DFT results

When KLiBe2Sb2 (space group P-3m1) is calculated with DFT (PBEsol), the formation energy is -0.23 eV/atom.